Crystal & Space group & Method & Computed least direct gap with spin-orbit coupling [eV] & experimental value \\
\hline
BiRuTe & P21/c & r2SCAN & 0.54 & - \\
Cu2HfTeS2 & C2/m & r2SCAN & 0.67 & - \\
Rb2AgVTe4 & Fddd & r2SCAN+rVV10 & 0.93 & - \\
cesium thallium mercury chloride (CsTlHg2Cl6) & C2/c & r2SCAN+rVV10 & 2.90 & - \\
TlSnAsF6 & P3 & r2SCAN+rVV10 & 3.34 & - \\
Sr2MgBiSb & Cmc21 & r2SCAN+rVV10 & 0.93 & - \\
Lu2HgS4 & Fd-3m & r2SCAN & 0.60 & - \\
potassium cadmium hafnium telluride (K2CdHfTe4) & P2/m & r2SCAN+rVV10 & 0.54 & - \\
Ac2NTeF & I-4m2 & r2SCAN+rVV10 & 2.04 & - \\
potassium sodium thallium iodide (KNa2TlI4) & P2/m & r2SCAN+rVV10 & 3.34 & - \\
Sr2SnO2S2 & C2/m & r2SCAN & 3.02 & - \\
thallium indium iodide (TlIn4I5) & R-3m & r2SCAN+rVV10 & 1.26 & - \\
CsRaVSe4 & P21/m & r2SCAN+rVV10 & 1.44 & - \\
Y2MgSnO6 & R3 & r2SCAN & 4.60 & - \\
thallium lead fluoride (TlPbF3) & R3c & r2SCAN & 3.90 & - \\
cesium sodium titanium telluride (CsNaTiTe3) & C2/c & r2SCAN+rVV10 & 0.60 & - \\
K2Ga2Sb2O7 & P-3m1 & r2SCAN & 3.87 & - \\
BaGeWO6 & P-31c & r2SCAN & 2.76 & - \\
Rb2SnBr3Cl & Immm & r2SCAN+rVV10 & 1.12 & - \\
bismuth oxide (Bi2O3) & P4_2/nmc & r2SCAN & 1.96 & Bi2O3 (β, tetragonal, P-421c): band gap 2.58 eV \\
K2YAcSe4 & P2/m & r2SCAN+rVV10 & 2.35 & - \\
Rb5AuBi2 & R-3m & r2SCAN+rVV10 & 0.58 & - \\
C24H10F10Hg & P-1 & r2SCAN+rVV10 & 3.53 & - \\
zinc aluminum telluride (ZnAl2Te4) & Fd-3m & r2SCAN+rVV10 & 0.68 & - \\
rubidium bismuth scandium selenide (Rb3BiSc2Se6) & C2/m & r2SCAN+rVV10 & 2.16 & - \\
thallium barium niobium oxide (TlBa2Nb3O10) & P4/mmm & r2SCAN & 2.28 & - \\
potassium gold bromide (K3AuBr2) & I4/mmm & r2SCAN+rVV10 & 3.22 & - \\
GaSeI & Pca2_1 & r2SCAN+rVV10 & 2.12 & - \\
potassium thallium chloride (K2Tl3Cl5) & C2/m & r2SCAN+rVV10 & 2.64 & - \\
Cs2PtICl3 & Amm2 & r2SCAN+rVV10 & 1.69 & - \\
Ba3SbP & P2_1/c & r2SCAN+rVV10 & 1.03 & - \\
CaSnS2 & P21/m & r2SCAN+rVV10 & 0.60 & - \\